First-principles data

According to HSE, the (10-11) surface of BaCaBiBr (R-3m) (4.5 Å film) has a mean nearest-neighbour (NN) spacing of 3.135 Å, a vertical distance between the film's topmost and bottommost nuclei of 4.010 Å and a min. internuclear distance of 3.108 Å.